Computed values

Calculations on AlNbO₆Ti (space group Cmmm, orthorhombic) with DFT-r2SCAN yield a magnetic moment of 0.0 μ_B/atom.
Calculations on TaWTe4 (space group Pmn21) with r2SCAN+rVV10 yield a magnetic moment of 0.0 μ_B/atom.
With r2SCAN+U+rVV10, we obtain for F₁₄LiOSbV₂ (space group Cc, monoclinic) a computed direct band gap of 1.56 eV.
Calculations on Ag₂Br₄Sn (space group I4/mmm, tetragonal) with HSE06 with spin-orbit coupling where it matters, averaged at 300 K, over all directions yield a direction-averaged hole mass from HSE06 of 0.19 m_0.
Calculations on the (100) CuNa₂SbSe₄ surface (space group I-4, tetragonal) with DFT-r2SCAN yield an ionization potential (IP) of 5.4 eV.
With DFT-r2SCAN, we obtain for Cs₂Ir₅O₁₀ (space group Amm2, orthorhombic) a modulus of rigidity (G) of 23 GPa and a Young's modulus of 62 GPa.
Calculations on Ag₂MgPt₅ (space group P2/m, monoclinic) with DFT-r2SCAN yield a magnetic moment of 0.0 μ_B/atom.
Calculations on BCu₁₅Sb₄Se₂₀ (space group I-4, tetragonal) with DFT-r2SCAN yield a heat of formation of -0.2 eV atom⁻¹.
Calculations on HgMo₇N₂₈Si₁₄ (space group P-6, hexagonal) with DFT-HSE06 yield a computed SOC-corrected band gap of 2.32 eV.
With DFT-HSE06, we obtain for As₂BeO₆ (space group P4₂/mnm, tetragonal) a computed Eg of 3.5 eV.
Calculations on As₂Cs₄Ni (space group R-3m, rhombohedral) with DFT-r2SCAN yield a modulus of rigidity (G) of 5 GPa and a Young's modulus of 14 GPa.
Calculations on ruthenium(VIII) oxide (space group I-43m, cubic) with DFT-PBEsol yield a heat of formation of -0.7 eV atom⁻¹. Experiment gives RuO4 (monoclinic, C2/c) a formation enthalpy of -240 kJ/mol (298 K).